Simulation summary

r²SCAN+rVV10 gives an Al (111) [Fm-3m]/Y6WO12 (10-11) [R-3] junction a d_min (film–substrate) of 1.78 angstrom and an interface dipole barrier of 1.07 eV.

r²SCAN+rVV10 predicts that a Ti2N (110) [P4_2/mnm]/Ba2HfS4 (110) [I4/mmm] junction has a d_min (film–substrate) of 2.40 angstrom and an interface dipole barrier of -0.819 eV.

r²SCAN+rVV10 gives Fm-3m Pt(111) on I-42d CdSnAs2(110) a d_min (film–substrate) of 2.34 angstrom and an interface dipole barrier of 1.33 eV.

r²SCAN+rVV10 gives R-3m Pt2Te3(0001) on Fm-3m Cs2ZrCl6(110), fit 2 a d_min (film–substrate) of 3.50 angstrom and an interface dipole barrier of 0.106 eV.

r²SCAN+rVV10 predicts that Fm-3m Pt(100) on Fm-3m NaI(100) has a d_min (film–substrate) of 2.68 angstrom and an interface dipole barrier of 2.37 eV.

r²SCAN+rVV10 gives an Ag (111) [Fm-3m]/CaCl2 (010) [Pnnm] junction a d_min (film–substrate) of 2.80 angstrom and an interface dipole barrier of -0.485 eV.

r²SCAN+rVV10 gives a TbAs (100) [Fm-3m]/CaMg2Bi2 (0001) [P-3m1] junction a d_min (film–substrate) of 2.63 angstrom and an interface dipole barrier of 0.138 eV.

r²SCAN+rVV10 predicts that an Al (110) [Fm-3m]/Bi12SiO20 (110) [I23] junction, lattice match 3 has a d_min (film–substrate) of 1.73 angstrom and an interface dipole barrier of 0.500 eV.

r²SCAN+rVV10 gives a MoO2 (100) [P4_2/mnm]/Ni3Sn4 (100) [C2/m] junction a d_min (film–substrate) of 1.77 angstrom and a contact potential across the interface of 2.00 eV.

r²SCAN+rVV10 gives P-6m2 WN(10-12) on Pnma CaZrO3(010) a d_min (film–substrate) of 1.96 angstrom and an interface dipole barrier of 1.34 eV.

r²SCAN+rVV10 gives a HoMg (110) [Pm-3m]/SiO2 (10-10) [P3_221] junction a d_min (film–substrate) of 2.04 angstrom.

r²SCAN+rVV10 predicts that a ZrTe2 (0001) [P-3m1]/LaFeO3 (110) [Pnma] junction has a d_min (film–substrate) of 3.28 angstrom and an interface dipole barrier of 0.845 eV.

r²SCAN+rVV10 predicts that a CuMnAs (001) [P4/nmm]/Si3Ge (110) [P-4m2] [diamond structure (100)] junction has a d_min (film–substrate) of 2.32 angstrom and an interface dipole barrier of -0.552 eV.

r²SCAN+rVV10 predicts that a ZrB12 (100) [Fm-3m]/Sr2Si (001) [Pnma] junction has a d_min (film–substrate) of 2.11 angstrom and an interface dipole barrier of 2.90 eV.

r²SCAN+rVV10 gives an Au (111) [Fm-3m]/CsN3 (100) [I4/mcm] junction a d_min (film–substrate) of 2.43 angstrom and an interface dipole barrier of 1.34 eV.

r²SCAN+rVV10 gives Fm-3m Au(110) on F-43m BAs(110) a d_min (film–substrate) of 2.17 angstrom and an interface dipole barrier of -0.00634 eV.

r²SCAN+rVV10 predicts that a Nb2AlC (0001) [P6_3/mmc]/CaTa4O11 (10-12) [P6_322] junction has a d_min (film–substrate) of 2.01 angstrom and an interface dipole barrier of 1.11 eV.

r²SCAN+rVV10 predicts that a Rh (110) [Fm-3m]/TiO2 (101) [I4_1/amd] junction, lattice match 2 has a d_min (film–substrate) of 2.01 angstrom and an interface dipole barrier of -0.563 eV.

r²SCAN+rVV10 predicts that a W (100) [Pm-3n]/Bi2MgO6 (100) [P4_2/mnm] junction has a d_min (film–substrate) of 1.87 angstrom and an interface dipole barrier of -1.15 eV.

r²SCAN+rVV10 predicts that Fm-3m Al(111) on Fm-3m Na2Se(111) has a d_min (film–substrate) of 2.94 angstrom and an interface dipole barrier of 1.55 eV.

r²SCAN+rVV10 gives a SmRh (110) [Pm-3m]/MgAl2Se4 (0001) [R-3m] junction a d_min (film–substrate) of 2.52 angstrom and an interface dipole barrier of 0.0107 eV.

r²SCAN+rVV10 predicts that Fm-3m Au(110) on I-43d Bi4Ge3O12(110), fit 3 has a d_min (film–substrate) of 2.14 angstrom and an interface dipole barrier of -0.414 eV.

r²SCAN+rVV10 gives an Au (100) [Fm-3m]/Rb2HgO2 (001) [I4/mmm] junction a d_min (film–substrate) of 3.75 angstrom and an interface dipole barrier of 2.22 eV.

r²SCAN+rVV10 predicts that a HoMg (100) [Pm-3m]/Ta3N5 (110) [Cmcm] junction has a d_min (film–substrate) of 2.19 angstrom and an interface dipole barrier of -1.04 eV.

r²SCAN+rVV10 predicts that a Zn (0001) [P6_3/mmc]/SrWO4 (001) [I4_1/a] junction has a d_min (film–substrate) of 2.25 angstrom and an interface dipole barrier of 0.543 eV.

r²SCAN+rVV10 gives a FeCo (110) [Pm-3m]/RbLuS2 (10-14) [R-3m] junction a d_min (film–substrate) of 2.39 angstrom and an interface dipole barrier of 2.37 eV.

r²SCAN+rVV10 predicts that an Au (110) [Fm-3m]/NdScO3 (100) [Pnma] junction, lattice match 2 has a d_min (film–substrate) of 2.18 angstrom and an interface dipole barrier of 0.820 eV.

r²SCAN+rVV10 gives a Ru4Si3 (010) [Pnma]/SrZnF4 (001) [I4_1/a] junction a d_min (film–substrate) of 2.27 angstrom and an interface dipole barrier of 0.663 eV.

r²SCAN+rVV10 predicts that Pm-3m HoRh(110) on Fm-3m RbCl(110), fit 3 has a d_min (film–substrate) of 2.73 angstrom and an interface dipole barrier of 1.66 eV.

r²SCAN+rVV10 predicts that Pm-3m LaPd3(100) on P-4m2 InGaSb2(001) [zincblende (100)] has a d_min (film–substrate) of 2.45 angstrom and an interface dipole barrier of 0.553 eV.

r²SCAN+rVV10 gives an Ag (100) [Fm-3m]/Pb2ZrTiO6 (100) [I4mm] [perovskite (110)] junction, lattice match 4 a d_min (film–substrate) of 2.23 angstrom.

r²SCAN+rVV10 predicts that I4/mmm MoSi2(101) on F-43m CdSe(110) has a d_min (film–substrate) of 2.28 angstrom and an interface dipole barrier of 0.702 eV.